Simulation summary

Crystal	Space group	Theory	Remark	Result
Zn₂FeTeO₆	P1	r2SCAN+U	-	elastic constant (C45) -2.9 GPa; elastic constant (C46) -7.1 GPa; elastic constant (C56) -1.9 GPa
Ba₂Fe₇O₁₈	P-1	r2SCAN+U	-	electrons per atom (filled shells, Ba 5p) 5.9; band centre from the valence band top (filled shells, Ba 5p) -10.27 eV; electrons per atom (filled shells, Fe 3d) 5.6; band centre from the valence band top (filled shells, Fe 3d) -5.59 eV; electrons per atom (filled shells, O 2p) 4.9; band centre from the valence band top (filled shells, O 2p) -2.99 eV
CsPaO₃	Pm-3m	HSE06	-	calculated band gap 4.78 eV
K₃Sb₂(NO₃)₂F₇	C2/m	HSE06	-	calculated band gap 4.96 eV
Ag₂VF₆	P2₁/c	r2SCAN+U	-	field gradient Vzz (Ag) 4.53 ×10²¹ V/m²; field gradient's asymmetry (Ag) 0.75; field gradient Vzz (V) 8.14 ×10²¹ V/m²; field gradient's asymmetry (V) 0.15; quadrupole coupling size (V) 10.2 MHz; highest NQR line (V) 2.19 MHz
Sc2ZrCo	Pnma	r2SCAN	-	permittivity at 633 nm (ε1) 0.93; permittivity at 633 nm (ε2) 24
InMo₄Se₈	F-43m	r2SCAN	-	mean Bader charge (In) 1.11 e; mean Bader charge (Mo) 1.05 e; mean Bader charge (Se) -0.67 e
YUS₃	Pnma	HSE06	-	calculated least direct gap 0.36 eV
Th₃Am₂O₉	I-4m2	r2SCAN	-	magnetisation 0.65 T
Tl₃HoSc₂Te₆	C2/m	HSE06	4f levels left out	calculated least direct gap 1.17 eV
CsHg₅Br₁₁	C2/m	r2SCAN+rVV10	-	mean Bader charge (Cs) 0.85 e; mean Bader charge (Hg) 0.71 e; mean Bader charge (Br) -0.40 e
(NH₄)₂ReF₆	P-3m1	r2SCAN+rVV10	-	hole mass (in the ab plane) 20 m_e